DFT results

La2Pt3SnSi4 [P-4m2], neutral Pt-on-Si antisite (site 2 of 3), 30-atom cell by r2SCAN => density of states within about 0.4 eV of the Fermi energy 0.318 states/eV per atom
Y3NbRu4 [P4/mmm], Ru_Nb[0], 32-atom simulation cell by r2SCAN+SOC => density of states within about 0.4 eV of the Fermi energy 0.636 states/eV per atom